| Crystal | Space group | Case | Theory | Remark | Harmonic mean of the directional hole effective masses [m_0] |
|---|---|---|---|---|---|
| MoAsF | R3m | +2.25% uniaxial strain along [1-100], other dimensions held | rVV10 | doubtful | 1.923 |
| ScBa2NbO6 | Amm2 | - | r²SCAN | - | 1.652 |
| Al2GaInSe6 | R3 | +3.38% shear strain between [0001] and [1-100] | GGA-PBEsol | doubtful: the gap is so narrow that the bands may be inverted | 0.493 |
| ordered AgCl0.5I0.5 | P3m1 | - | revPBE+SOC | - | 0.448 |